First-principles data

NbIrCuIn in F-43m / DFT (r2SCAN) / indium 5s occupation number per atom: 1.1 / band center ε_5s − E_VBM of occupied In states: -7.06 eV / indium 5p occupation number per atom: 2.5 / band center ε_5p − E_VBM of occupied In states: -3.67 eV
Sn₂Pd₂Li in P3̄m1, No. 164 / DFT (r2SCAN) / ΔEf: -0.56 eV/atom
CoP₃O₉ in Pccn, No. 56 / r²SCAN+U shifted to the HSE06 gap / direct-transition absorption onset at α = 1 × 10⁴ cm⁻¹: 3.30 eV / calculated energy difference ΔE (absorption onset minus band gap): 0.02 eV / direct-transition absorption onset at α = 10 × 10⁴ cm⁻¹: 3.37 eV / absorption coefficient at 589 nm from direct transitions: 0.00 per μm / maximum theoretical PV efficiency for a 0.5-micrometer-thick absorber (direct absorption only): 2.3 %
Al₉Ag₆La₂ in P6/mmm, No. 191 / DFT (r2SCAN) / NN Ag–Al separation: 2.68 Å / NN La–Ag separation: 3.20 Å